r2SCAN gives LaCuF5 (C2/c) a splitting between the top valence band and the next same-spin band of 0.65 eV.
r2SCAN+rVV10 predicts that MnIn2Zr2Se6 (#12) has a splitting between the top valence band and the next same-spin band of 0.56 eV.